First-principles data

At the vdW-DF3-opt2 level, cubic Laves phase MgCu2 shows a longitudinal elastic wave velocity of 4.98 km/s, a transverse sound velocity vt of 2.54 km/s and a Debye temp. of 348 K. When it is measured, the Debye temperature is 332 K (C15).